α-cristobalite SiO2(101) surface with 4.9 single silanol groups per nm², band of the O-H stretch of OH bonded to Si (the lower in wavenumber of 2 such; one mode per cell) at the reacting site after the step Y-O-H* + HfCl4 → Y-O-HfCl3* + HCl (earlier: YCp3 binds at O-H and loses Cp as CpH, then H2O replaces the grafted group's Cp with OH, releasing CpH (twice)), 1.6 nm² cell; PBEsol (remark: not checked against measurements; another conformer than in r2SCAN+rVV10; one OH had gained or lost an atom beforehand, which the equation doesn't show; the product may have lower forms); absolute IR intensity A per cell (E-field perpendicular to the surface) 4.2 km/mol
amorphous InGaZnO4 surface carrying 6.9 × 10¹⁴ OH/cm², band of the bend of OH bonded to Ga (one mode per cell) at the reacting site after the step O-SnMe3* + H2O → O-SnMe2(OH)* + CH4 (earlier: SnMe4 binds at O-H and loses Me as CH4), 1.2 nm² cell; rev-vdW-DF2 (remark: not checked against measurements; one small patch, and a learned potential made the glass; the product may have lower forms); absolute IR intensity A per cell (E-field perpendicular to the surface) 4.8 km/mol
Ir(111) + 1/4 ML O (fcc hollows, 2×2), band of the Pt-C stretch of CH3 bonded to Pt (2 modes per cell) at the reacting site after the step Pt(MeCp)Me3 → C9H15Pt* + H* (Pt(MeCp)Me3 dissociates at a C-H bond of the ring's methyl), 1.0 nm² cell; rev-vdW-DF2 (remark: not checked against measurements; the product may have lower forms); absolute IR intensity A per cell (E-field perpendicular to the surface) 12 km/mol
NH2/NH-terminated β-Si3N4(0001) (6.0 NH2 nm⁻², 6.0 NH nm⁻²), band of the N-H stretch of NH bonded to two Si (one mode per cell) at the reacting site after the step N-H* + HfI4 → N-HfI3* + HI, 1.5 nm² cell; PBEsol (remark: not checked against measurements; the product may have lower forms); absolute IR intensity A per cell (E-field perpendicular to the surface) 2.6 km/mol